[hybrid DFT (HSE06)] RbCaIrH6 (space group F-43m) (remark: without LO-TO splitting): top zone-centre optical mode = 2044 cm^-1
[r²SCAN+rVV10] Tl3TeI (space group C2/m) (remark: without LO-TO splitting): top zone-centre optical mode = 107 cm^-1
[hybrid DFT (HSE06)] LaPdTe (space group P-6m2) (remark: without LO-TO splitting): top zone-centre optical mode = 187 cm^-1
[DFT (r2SCAN)] Ge2BiSbSe5 (space group Cm) (remark: without LO-TO splitting): top zone-centre optical mode = 207 cm^-1
[DFT-PBEsol] BaNiSnSb (space group Cmcm) (remark: without LO-TO splitting): top zone-centre optical mode = 215 cm^-1
[DFT (r2SCAN)] CdPb3S3Se (space group R3m), on the lattice of MgPb3S3Se (remark: without LO-TO splitting): top zone-centre optical mode = 250 cm^-1
[DFT (r2SCAN)] ordered Sc0.6In0.2Al0.2N (space group I4mm) (remark: without LO-TO splitting): top zone-centre optical mode = 793 cm^-1
[DFT-PBEsol] LiSrAs (space group P4/nmm) (remark: without LO-TO splitting): top zone-centre optical mode = 394 cm^-1